Simulation summary

Tetrakis(dimethylamido)hafnium adsorbed on a full inhibitor layer of FC6H4NH2 (bound by FC6H4NH2 + OH* → C6H5NF* + H2O; 3.3 per nm²) on amorphous HfO2 film surface with an areal OH density of 6.7/nm² (1.19 nm² cell) was studied in transition-state theory on r2SCAN+rVV10 (remark: not checked against measurements; one patch of a glass that a learned potential made; with estimated vibrations), where its Arrhenius activation energy of molecular desorption (250 °C) equals 0.75 eV, its log10 of the prefactor of molecular desorption in s⁻¹ (250 °C) equals 19.1, its log10 of the rate constant of molecular desorption in s⁻¹ (150 °C) equals 10.2, its log10 of the rate constant of molecular desorption in s⁻¹ (250 °C) equals 11.9 and its log10 of the rate constant of molecular desorption in s⁻¹ (350 °C) equals 13.0.
Within transition-state theory on r2SCAN+rVV10, the reaction [C4H9S]* + SiH2I2 → I* + [C4H9S]SiH2I at a full inhibitor layer of butanethiol (bound by BuSH → C4H9S* + ½ H2; 6.1 per nm²) on clean W(110) (1.48 nm² cell, gas at 10 Pa) (remark: not checked against measurements; a higher saddle may lie on the way; from a constrained structure, not a true saddle; the top is only an upper limit; the top may be a constrained point on the way into the layer; with estimated vibrations) is found to have a log10 of the prefactor of the reaction from the adsorbed state in s⁻¹ (400 °C) of 12.9.